Computed values

formula; symmetry; system; functional; remark; result
monoclinic ZrO2; P21/c; Ge on Zr's site next to Ti on Zr's site, charge +1, spin 1/2, about C1 symmetry, nucleus: O with 3 Zr at 2.06 to 2.16 Å, 2.78 Å from the atom with the most spin; PBEsol on HSE06 geometries; a lower, rearranged state exists; "¹⁷O hyperfine coupling (Axx + Ayy + Azz)/3 -3.45 MHz; anisotropic part b of the ¹⁷O hyperfine interaction (A∥ = a_iso + 2b) -6.48 MHz; ¹⁷O quadrupole coupling constant -0.56 MHz; Voronoi spin population of the atom 0.041 electrons"
amorphous indium gallium oxide with an atomic In:Ga ratio of 1:5; -; "H atom (of a hydroxyl; nearest O at 1.019 and 1.54 Å; its O has Ga at 1.85 Å (which has 4 O), In at 2.12 Å (6 O)) at interstitial H (charge +1; as a hydroxyl; nearest metals Ga at 2.4 Å, Ga at 2.5 Å, In at 2.5 Å, Ga at 2.7 Å and Ga at 3.3 Å)"; LAK on r2SCAN geometries; "such values missed their lab check, which had only other elements; a learned potential made the glass"; "²H quadrupole coupling C_Q (eQV_zz/h) 0.144 MHz; asymmetry parameter η of the electric field gradient tensor 0.23"
MgZnO2 (Pmc21) with Nb replacing 6.25% of the Mg atoms, i.e. 1.3×10²¹ Nb atoms per cm³; -; neutral dopants arranged periodically in an ordered alloy, fixed undoped r2SCAN cell, without spin-orbit interaction; LAK on r2SCAN geometries; not checked against measurements; "average position of the lowest majority-spin Nb d state in the conduction band above E_VBM 3.04 eV; bottom of the lowest-lying majority-spin niobium d band in the conduction band above the valence-band edge 3.02 eV; top of the lowest Nb d level for majority spin inside the conduction band, VBM-referenced 3.05 eV; lowest majority-spin Nb d-level occupancy in the CB 100 %; Nb contribution to the lowest Nb d level in the conduction band, majority-spin channel 80 %"
InAs (indium monoarsenide); -; Mg in an interstitial position, defects of charge +2 at 1 × 10²⁰ cm⁻³, no scattering by free electrons or holes; HSE06 (partly with r2SCAN force constants) + T-matrix and Boltzmann transport; "the same calculation in r2SCAN missed its lab check on dopants that give free carriers; the defect's scattering is probably a little low"; "lattice contribution to thermal conductivity at 300 K including boundary scattering with Lb = 20 nm 2.68 W/(m K); lattice contribution to thermal conductivity at 300 K including boundary scattering with Lb = 100 nm 5.59 W/(m K); lattice contribution to thermal conductivity at 300 K including boundary scattering with Lb = 1000 nm 11.8 W/(m K)"